We ran optB86b-vdW on CoNiSi (Pnma, No. 62) and found that its density of states within about 0.4 eV of the Fermi level is 0.787 states/eV per atom.
We ran DFT (r2SCAN) on C substituting for N (site 4 of 7) in Al2B5N7 (R3m) (3.57% C) and found that its lattice constant a is 2.722 Å, its lattice constant c is 47.06 Å, its mean distance from the doped site to its 3 nearest neighbours is 1.664 Å and its change in volume per atom is 0.459 %.
We ran DFT-LDA on Ag substituting for Ni (5-fold site) in La2PtNi3As4 (C222) (1 in 9) (remark: doubtful: it includes the strain energy of another functional's geometry) and found that its substitution energy is 1.42 eV.
When the Sc3Te4(110) surface (C2/m, No. 12) (t_film = 11.6 Å) is calculated with DFT (PBEsol), the density of states within about 0.2 eV of the Fermi level is 0.509 states/eV per atom.